Simulation summary

[r²SCAN] Hf4CO (P2_1/c): volume = 15.7 Å³/atom
[the study of doping limits (r2SCAN, against HSE06's band edges)] SrS3 (P-421m): depth of the n-type pinning level below the bottom of the conduction band = 1.086 eV, p-type doping limit above the VBM = -0.03 eV
[r2SCANh] Y7NiNb8O32 (P1): volume = 12.1 Å³/atom
[r²SCAN] Cu2BeSiTe4 (I-42m), no spin: volume = 25.1 Å³/atom
[r²SCAN] LiRh3(031) surface (Imm2): surface energy γ = 2.17 J/m2
[HSE] Ra7Co6O19 (C2/m): calculated electronic band gap = 1.97 eV
[r²SCAN] ordered AgCd0.5Zn0.5(103) surface (P4/mmm): surface energy γ = 0.95 J/m2
[r²SCAN] molybdenum dinitride (MoN2) (P-6m2), interstitial magnesium (remark: may include the filling of a band): Mg binding energy (one added atom) = -5.11 eV, insertion voltage for a single Mg atom = -2.55 V
[HSE] Hf15MoO32 (P1): calculated electronic band gap = 3.25 eV
[an optimally tuned hybrid (PBE-based, with a spin-orbit correction)] SrPbTi2O6 (Amm2): calculated E_g,dir − E_g,fund (OT hybrid functional) = 0.00 eV
[a fit to the RPA's screening (on r2SCAN's bands)] orthorhombic antiperovskite Ca3GeO (Pnma): range-separation parameter = 1.21 Å⁻¹
[r²SCAN] Ba8W7N24S(001) surface (P1) (remark: may be polar): surface energy γ = 0.80 J/m2
[r2SCAN+rVV10] Sr2Sc2O5 (Ima2): compression modulus = 119 GPa
[r2SCAN+rVV10] Sr2Ga7Ge (P-4m2): elongation ratio of the Wulff shape = 1.17, Wulff shape flatness = 1, average surface energy γ_avg of the Wulff particle = 0.85 J/m2, formation energy E_f of 5 nm NPs = -0.314 eV atom⁻¹, sphericity (Wulff construction) = 0.94
[r²SCAN] Er3Ni7Be2(01-15) surface (R-3m), no spin: work function φ = 3.55 eV
[HSE] Sr11CaLu24O48 (Imm2): calculated electronic band gap = 4.71 eV
[r2SCAN+rVV10] strontium digallide (SrGa2) (P6/mmm): elongation ratio of the Wulff shape = 1, Wulff shape flatness = 1.06, average surface energy γ_avg of the Wulff particle = 0.985 J/m2, formation energy E_f of 5 nm NPs = -0.402 eV atom⁻¹, sphericity (Wulff construction) = 0.92
[r²SCAN] zinc pyroarsenate (Zn2As2O7) (C2/m): heat of formation = -1.47 eV atom⁻¹
[r²SCAN] Mg7HgZn16S24(11-1) surface (Pm): surface energy γ = 0.50 J/m2
[HSE] InSbSe (Pm): calculated E_g^dir = 1.69 eV, calculated band gap including spin-orbit coupling = 1.31 eV
[HSE] calcium indate (CaIn2O4) (P-6): calculated E_g^dir = 3.40 eV, calculated band gap including spin-orbit coupling = 3.40 eV, volumetric mass density = 6.23 g/cc, formation energy ΔE_cp relative to the most competing phases = 53 meV/atom; vs expt.: CaIn2O4 (Pnma): band gap = 3.2 eV (powder, approximate, RuO2-loaded photocatalyst)
[r²SCAN] Ruddlesden-Popper Sr2HfO4 (I4/mmm): volumetric mass density = 6.51 g/cc, formation energy ΔE_cp relative to the most competing phases = 25 meV/atom, cohesive energy per atom = 6.48 eV atom⁻¹
[HSE] CaIn2F8 (C2/m): calculated electronic band gap = 6.92 eV
[r2SCAN+U] Ca4MnO5 (C2/m): volume = 13.2 Å³/atom